Q: What does HSE06 give for interstitial H in amorphous In-Hf-O with an In/Hf atomic ratio of 5/1 (remark: a learned potential made the glass; the activation energy is too high, to judge by measurements on In-Ga-Zn oxides)?
A: The standard deviation across samples of the long-range diffusion barrier starting from the lowest-energy site, charge +1 is 0.15 eV.

Task: estimate the HISS result for V_O in a-In-Ga-Zn-O (In:Ga:Zn = 1:4:1) (remark: a learned potential made the glass; not checked against measurements).
Answer: standard deviation across samples of the long-range diffusion barrier starting from the lowest-energy site, charge +2 0.30 eV

Task: estimate the r²SCAN result for interstitial H in amorphous In-Zn-O with an In/Zn atomic ratio of 5/1 (remark: a learned potential made the glass; the activation energy is too high, to judge by measurements; some of HISS's saddles weren't converged).
Answer: standard deviation across samples of the long-range diffusion barrier starting from the lowest-energy site, charge +1 0.10 eV